Calculated properties

Within HSE06 hybrid DFT, a C dangling bond (backed by three Si, a C adatom on the hollow site) with added H near the interface of SiO2 on the polar faces of 4H-SiC (model 3) (0.4 Å into the amorphous SiO2 from interface 1, the Si face, (0001), of 4H-SiC against SiO2) (remark: one site in one model; a lower structure may be missing; this method missed its lab check) is found to have a binding energy (positive if bound) relative to interstitial H 5.0 Å into the 4H-SiC, Fermi level at the VBM of 4H-SiC of 2.75 eV, a ΔEb (positive if bound) with respect to H_i 5.0 Å deep in the 4H-SiC, EF at midgap(4H-SiC) of 4.47 eV and a binding energy of H (positive for bound) referenced to the H interstitial 5.0 Å deep in 4H-SiC, EF at the conduction-band minimum of 4H-SiC of 2.50 eV.